Computed values

Within HSE06, V_O near the a-HfO2/a-In2O3 interface (4-coordinated site (all In) in amorphous In2O3, 1.6 Å away from interface 2) (remark: one site in one model; shallow levels aren't counted; a nearby site is lower; a lower state of another sort isn't counted; a lower structure may be missing) is found to have a charge state stable throughout the band gap of amorphous In2O3 of 2 e.
Within ωB97M-V/C-PCM//B3LYP-D4, the aqueous cleavage of the Si-O bond of SiF2-O in the ring SiF2O(SiH2O)3 (a cluster model of SiO2) by HF2⁻ (3 further explicit waters, etchant at 1 mol/L, associative path) (remark: this method missed its lab check) is found to have a G(reactant complex) − G(separated reactants) at 25 °C of 20.6 kJ/mol, a first transition-state free energy referenced to the reactants at infinite separation (silicon–fluorine bond formation, 25 °C) of 26.3 kJ/mol, a relative Gibbs energy of intermediate 1 (adduct, 25 °C, separated reactants = 0) of -7.3 kJ/mol, a Gibbs free energy change from the free reactants to the second transition state (formation of the Si–F bond and 2 hydrogen transfers) at 25 °C of 22.2 kJ/mol, a relative free energy at 25 °C of the adduct formed as the second intermediate, with the sum of the isolated reactants set to zero of 3.8 kJ/mol and a ΔG(separated reactants → adduct IM3) at 25 °C of -7.6 kJ/mol.
Within transition-state theory on rev-vdW-DF2//r²SCAN+rVV10, MoO2Cl2 adsorbed on a full inhibitor layer of pyrrole (bound by pyrrole + OH* → C4H4N* + H2O; 2.7 per nm²), less one molecule per cell, on amorphous Al2O3 surface with an OH density of 7.2 nm⁻² (lateral cell area 1.11 nm², under 10 Pa of gas) (remark: not checked against measurements; one patch of a glass that a learned potential made; the slab has a lower form; with estimated vibrations) is found to have a log10 of the equilibrium fractional coverage by the intact molecule at 400 °C, ignoring reactions of -6.1.
Within transition-state theory on r²SCAN+rVV10, H2 adsorbed on a full inhibitor layer of trimethoxy(propyl)silane (bound by Si(nPr)(OMe)3 → SiC6H15O3* + ½ H2; 1.9 per nm²) on bare Ru(0001) surface (lateral cell area 1.57 nm², under 10 Pa of gas) (remark: this method missed its lab check on layers' densities and losses; the adsorbed molecule has a nearly broken bond; the reference surface relaxed to a lower form) is found to have a log10 of the equilibrium fractional coverage by the intact molecule at 250 °C, ignoring reactions of -6.7.
polar orthorhombic (Pca21) ZrO2 ((011) film at -1% biaxial strain) was studied in LDA (remark: not checked against measurements), where its a-axis lattice parameter equals 5.161 Å, its cell length b equals 5.019 Å and its lattice constant c equals 5.026 Å.
Within r²SCAN+rVV10, wz-Al0.75Sc0.25N with a cation-site Ga concentration of 16.7% ((0001) film, +2% epitaxial strain, one Al28Sc12Ga8N48 SQS supercell) (remark: not checked against measurements) is found to have a static dielectric constant in the c-plane, strain-clamped of 9.70 and an ε33^S (static) of 13.28.
Within r2SCAN, Pca2₁ Hf0.5Zr0.5O2 with 6.25% Ge on the cation sites (uniform cation-plane-crossing switching path through Pbcm (oxygen crosses), (001) film, ε_biax = -3%, one quasirandom Hf15Zr15Ge2O64 cell) (remark: the same calculation in r2SCAN+rVV10 missed its lab check; real films switch at far lower fields) is found to have an intrinsic Ec from the steepest slope of the path (forward) of 17.6 MV/cm and an Ec (intrinsic, max. path slope, backward) of 13.9 MV/cm.
Within transition-state theory on rev-vdW-DF2//r²SCAN+rVV10, the reaction MoF6 → MoF5* + F* at a full inhibitor layer of bis(dimethylamino)dimethylsilane (bound by SiMe2(NMe2)2 → SiC4H12N* + C2H6N*; 1.1 per nm²) on clean TiN(100) (lateral cell area 1.78 nm², under 10 Pa of gas) (remark: not checked against measurements; from a constrained structure, not a true saddle; its electronic state is in doubt; with estimated vibrations) is found to have a lg(r_net / s⁻¹) per site, competing pathways excluded, T = 250 °C of 4.2, a lg(r_net / s⁻¹) per site, competing pathways excluded, T = 400 °C of 4.1 and a lg(r_net / s⁻¹) per site, competing pathways excluded, T = 550 °C of 4.1.
Within LAK + Boltzmann transport with a constant mean free path, KIn4 in I4/mmm, tetragonal (r2SCAN-relaxed structure) (remark: not checked against measurements) is found to have a [ρ(B) − ρ(0)]/ρ(0) (orbital, B ⊥ J, mean of three axes, Bλ = 100 T nm) of 3.1 %, a [ρ(B) − ρ(0)]/ρ(0) (orbital, B ⊥ J, mean of three axes, Bλ = 1000 T nm) of 73 %, an orbital Δρ∥/ρ0 averaged over three axes at Bℓ = 100 T·nm of 1.3 % and an orbital Δρ∥/ρ0 averaged over three axes at Bℓ = 1000 T·nm of 18 %.
Ru_2 on clean AlN(10-10) (best structure from the search, no reaction with the substrate) was studied in PBEsol (remark: the same calculation in r2SCAN+rVV10 missed its lab check), where its energy released per atom when isolated adatoms aggregate into the cluster (positive if exothermic) equals 0.89 eV, its single-atom removal energy, referenced to an isolated adatom on the surface equals 1.78 eV, its E/atom above the bulk metal equals 2.88 eV and its per-atom atomisation energy of the adsorbed cluster into gas-phase atoms, leaving the clean slab equals 4.89 eV.
Within r²SCAN+rVV10, a free-standing (100) film of 6 cation layers cut from antipolar orthorhombic (Pbca) HfO2 (indexed on a 10.0 × 5.2 × 5.0 Å cell, with 1 × (O replaced by NH) on each face per 26 Å² cell) (remark: not checked against measurements; sensitive to the arrangement of H; the k-mesh can miss a band edge) is found to have an ionisation potential averaged over the two faces of 5.79 eV, a χ (mean of both faces) of 2.50 eV and a calculated Eg (counting any surface states) of 3.3 eV.
Within r2SCAN, La4CoCd in F-43m, cubic (r2SCAN-relaxed structure) is found to have an areal ballistic conductance for transport normal to the (001) plane of 0.170 ×10¹⁵ S/m², an areal ballistic conductance for transport normal to the (110) plane of 0.168 ×10¹⁵ S/m² and an areal ballistic conductance for transport normal to the (111) plane of 0.170 ×10¹⁵ S/m².
Si–O scission in SiO2 by NH2OH(aq) (attacking atom: O, cluster model: SiF3-OSi(OH)3) (plus 3 explicit H2O, etchant conc. 1 M, proceeding associatively) was studied in ωB97M-V/SMD//B3LYP-D4 (remark: this method missed its lab check; a lower path may exist), where its Δ‡G at 25 °C (greatest increase from the reactants or any preceding local minimum) equals 42.5 kJ/mol, its log10 of the pseudo-first-order Eyring rate constant per bond in s⁻¹ at 25 °C and 1 mol/L etchant equals 5.3 and its log k2 (Eyring, per bond, k2 in M⁻¹ s⁻¹, 25 °C, infinite dilution) equals 9.4.
Within LDA, La-doped polar orthorhombic Hf0.5Zr0.5O2 (Pca2₁) with La on 6.25% of cation sites and charge-compensating vacancies on 1.56% of O sites (Hf15Zr15La2O63 SQS (one configuration), (001) film, in-plane strain -1% biaxial, single domain, long axis labelled 1, polarization axis labelled 3 with its sense taken from the fluorite parent) (remark: not checked against measurements) is found to have an elastic modulus C11 of 406 GPa, an elastic modulus C22 of 371 GPa, an elastic modulus C33 of 381 GPa, an elastic modulus C23 of 138 GPa, an elastic modulus C13 of 140 GPa and an elastic modulus C12 of 174 GPa.
a C dangling bond with three Si back bonds near the interface of SiO2 on 4H-SiC{0001} polar faces (0.8 Å into the 4H-SiC from interface 2, the C face, (000-1), of 4H-SiC against SiO2, total charge -1, reaction: C-H + H in a bond of the channel → bare C + H2) was studied in r2SCAN (remark: one path at one site in one model; only H's modes are counted; the same calculation in HSE06 missed its lab check), where its ZPE correction to Ea,fwd with ordinary hydrogen (protium) equals -0.215 eV, its ΔE_ZPE‡ (forward, D) equals -0.152 eV, its zero-point correction to the reverse barrier with hydrogen equals -0.103 eV, its ZPE correction to the reverse activation energy (D) equals -0.073 eV, its ΔZPE of reaction for H equals -0.112 eV and its zero-point energy contribution to ΔE of reaction, with deuterium equals -0.080 eV.
single Au atom on freestanding pristine monolayer 1T-ZrS2 (adsorption configuration, supercell of 48 atoms excluding the adatom) was studied in r²SCAN+rVV10 (remark: the spin state depends on the k-mesh), where its ε_HOMO relative to E_vac on the atom's side equals -5.24 eV and its LUMO energy referenced to vacuum at the atom-bearing face equals -5.10 eV.
β-Si3N4(0001) (6.0 NH2/nm², 6.0 NH/nm²) after uptake of 5.3 HCl/nm² (cell area 1.50 nm²) was studied in r²SCAN+rVV10, where its mean Bader charge per added hydrogen atom bonded to 1 N equals 0.47 e and its mean H-N bond length for added hydrogen bonded to 1 N equals 1.039 Å.
Within PBE0-D3(BJ)//ωB97X-D3(BJ), the gas-phase dissociative ionization e⁻ + AlMePh → AlMe⁺ + Ph + 2 e⁻ (remark: not checked against measurements) is found to have a thermochemical reaction threshold ΔE(0 K) of 10.04 eV.
Si-doped Pca21 HfO2, 6.25% of cation sites, with (010)-layered dopants occupying adjacent cation planes in sequence (fully relaxed Hf30Si2O64 supercell) was studied in HSE06 on r²SCAN+rVV10 geometries (remark: not checked against measurements), where its calculated Eg (counting any defect levels) equals 6.1 eV.
The reaction Hf(NMe2)4 → C8H23HfN4* + H* (by C-H scission; Hf(NMe2)4 = tetrakis(dimethylamido)hafnium) at a full inhibitor layer of (dimethylamino)trimethylsilane (bound by SiMe3(NMe2) → SiC5H14N* + ½ H2; 1.8 per nm²), less one molecule per cell, on bare Pt(111) (1.67 nm² cell, gas at 10 Pa) was studied in transition-state theory on rev-vdW-DF2//r²SCAN+rVV10 (remark: not checked against measurements; with estimated vibrations), where its Arrhenius activation energy Ea with the adsorbed state as initial state, T = 250 °C equals 0.71 eV, its base-10 logarithm of the unimolecular rate constant from the adsorbed state in s⁻¹ at 250 °C equals 6.2, its decadic logarithm of the reverse reaction rate constant, k in s⁻¹, at 250 °C equals 5.1 and its log10 of the reaction probability at 250 °C equals 0.0.
The reaction SiH2Cl2(g) → SiH2Cl* + Cl* (dissociative adsorption) at two bonded surface atoms (bare Ge and bare Ge) on otherwise H-covered Si(110) (1.25 nm² cell) was studied in transition-state theory on rev-vdW-DF2//r²SCAN+rVV10 (remark: r2SCAN+rVV10 missed its lab check on barriers), where its base-10 logarithm of the per-site rate (s⁻¹, per free site) of barrier crossing from the gas at 1 Torr and 400 °C equals -0.4, its base-10 logarithm of the per-site rate (s⁻¹, per free site) of barrier crossing from the gas at 1 Torr and 600 °C equals 0.0, its base-10 logarithm of the per-site rate (s⁻¹, per free site) of barrier crossing from the gas at 1 Torr and 800 °C equals 0.3, its base-10 logarithm of the per-site rate (s⁻¹, per free site) of barrier crossing from the gas at 1 Torr and 1000 °C equals 0.5, its log10 k_ads→TS (k in s⁻¹) at 400 °C equals 8.3 and its log10 k_ads→TS (k in s⁻¹) at 600 °C equals 9.0.
a subsurface S interstitial in Al3Sc(111) (Al/Sc termination) (1.1 S/nm², most stable site at depth ≤ 2.15 Å) was studied in rev-vdW-DF2 (remark: metastable, as a structure with a displaced host atom lies over 1 eV lower), where its vertical offset of S above the highest atoms of the clean substrate equals -1.02 Å, its d_min(S–Sc) equals 2.34 Å, its d_min(S–Al) equals 2.40 Å and its net charge on sulfur (Bader partitioning) equals -1.96 e.
Within ωB97X-D3(BJ), the vapor-phase conversion of RhCl(PF3)2 into RhH(CH3O)Cl(PF3)2 via CH3OH oxidative addition (remark: a species has a lower, rearranged form) is found to have an O···H distance for the cleaved bond in the product of 2.87 Å, a Mayer bond order (MBO) of the cleaved O–H bond in the product of 0.03, a r(Rh–O) for the bond formed in the product of 1.95 Å, a MBO(Rh–O) for the new bond in the product of 0.69, a r(Rh–H) for the bond formed in the product of 1.51 Å and a MBO(Rh–H) for the new bond in the product of 0.90.
Within r²SCAN+rVV10//rev-vdW-DF2, the reaction N2H4* → 2 NH2* on Ir(111) precovered with 1.2 (MeCp) per nm² (1.61 nm² cell) (remark: the same calculation in rev-vdW-DF2 missed its lab check on clean surfaces' barriers; the clean surface's cell may differ in width) is found to have a change in apparent activation energy relative to the clean surface, both measured from the gas phase of 0.38 eV.